DFT results

We ran HSE06 on a Ca-for-Ga substitution neighboring a Fe-for-Ga substitution in beta-gallium(III) oxide (C2/m) (charge-state-specific ground-state geometry) (remark: the supercell may bias an open shell's anisotropy; not checked against measurements) and found that its slope of the formation energy with tensile biaxial strain in the (001) plane (charge 0) is -223 meV/% and its slope of the formation energy with tensile strain under uniaxial stress along [100] (charge 0) is -81 meV/%.